First-principles data

Formula & Space group & System & Theory & Result \\
\hline
LiRh4AlGe2 & R-3m & - & PBEsol, harmonic & lowest optical phonon at Γ (negative if imaginary) by PBEsol 121 cm⁻¹; highest phonon at Γ without the LO shift by PBEsol 432 cm⁻¹; lowest phonon among the waves that double the cell (negative if imaginary) by PBEsol 63 cm⁻¹; most imaginary phonon (negative, or 0 if there is none) by PBEsol 0 cm⁻¹; top of the phonon spectrum by PBEsol 436 cm⁻¹; mean phonon frequency by PBEsol 214 cm⁻¹ \\
Bi2O2Se & I4/mmm & - & PBEsol, harmonic & lowest optical phonon at Γ (negative if imaginary) by PBEsol 53 cm⁻¹; highest phonon at Γ without the LO shift by PBEsol 431 cm⁻¹; lowest phonon among the waves that double the cell (negative if imaginary) by PBEsol 21 cm⁻¹; most imaginary phonon (negative, or 0 if there is none) by PBEsol 0 cm⁻¹; highest phonon by PBEsol 498 cm⁻¹; mean phonon frequency by PBEsol 200 cm⁻¹ \\
Pd2Be2Ge & I4/mmm & element: Ge & PBEsol, harmonic & lowest optical phonon at Γ (negative if imaginary) by PBEsol 113 cm⁻¹; highest phonon at Γ without the LO shift by PBEsol 601 cm⁻¹; lowest phonon among the waves that double the cell (negative if imaginary) by PBEsol -43 cm⁻¹; most imaginary phonon (negative, or 0 if there is none) by PBEsol -46 cm⁻¹; top of the phonon spectrum by PBEsol 639 cm⁻¹ \\
hexagonal AuScSi & P6$_{3}$mc & element: Au & PBEsol, harmonic & lowest optical phonon at Γ (negative if imaginary) by PBEsol 85 cm⁻¹; highest phonon at Γ without the LO shift by PBEsol 313 cm⁻¹; lowest phonon among the waves that double the cell (negative if imaginary) by PBEsol 62 cm⁻¹; most imaginary phonon (negative, or 0 if there is none) by PBEsol 0 cm⁻¹; top of the phonon spectrum by PBEsol 348 cm⁻¹; mean phonon frequency by PBEsol 193 cm⁻¹ \\
monoclinic BeLiBr$_{3}$ & C2/m & - & PBEsol, harmonic & lowest optical phonon at Γ (negative if imaginary) by PBEsol 38 cm⁻¹; highest phonon at Γ without the LO shift by PBEsol 544 cm⁻¹; lowest phonon among the waves that double the cell (negative if imaginary) by PBEsol 25 cm⁻¹; most imaginary phonon (negative, or 0 if there is none) by PBEsol 0 cm⁻¹; top of the phonon spectrum by PBEsol 575 cm⁻¹; mean phonon frequency by PBEsol 195 cm⁻¹ \\
hexagonal Zn$_{3}$Ir$_{2}$Th & P6/mmm & element: Zn & PBEsol, harmonic & lowest optical phonon at Γ (negative if imaginary) by PBEsol 86 cm⁻¹; highest phonon at Γ without the LO shift by PBEsol 257 cm⁻¹; lowest phonon among the waves that double the cell (negative if imaginary) by PBEsol 44 cm⁻¹; most imaginary phonon (negative, or 0 if there is none) by PBEsol 0 cm⁻¹; top of the phonon spectrum by PBEsol 257 cm⁻¹; mean phonon frequency by PBEsol 130 cm⁻¹ \\
hexagonal PtYSb & P6$_{3}$mc & element: Sb & PBEsol, harmonic & lowest optical phonon at Γ (negative if imaginary) by PBEsol 69 cm⁻¹; highest phonon at Γ without the LO shift by PBEsol 197 cm⁻¹; lowest phonon among the waves that double the cell (negative if imaginary) by PBEsol 49 cm⁻¹; most imaginary phonon (negative, or 0 if there is none) by PBEsol 0 cm⁻¹; top of the phonon spectrum by PBEsol 202 cm⁻¹; mean phonon frequency by PBEsol 124 cm⁻¹ \\
hexagonal LaFrO$_{2}$ & P6$_{3}$/mmc & - & PBEsol, harmonic & lowest optical phonon at Γ (negative if imaginary) by PBEsol 31 cm⁻¹; highest phonon at Γ without the LO shift by PBEsol 416 cm⁻¹; lowest phonon among the waves that double the cell (negative if imaginary) by PBEsol 16 cm⁻¹; most imaginary phonon (negative, or 0 if there is none) by PBEsol 0 cm⁻¹; top of the phonon spectrum by PBEsol 446 cm⁻¹; mean phonon frequency by PBEsol 183 cm⁻¹ \\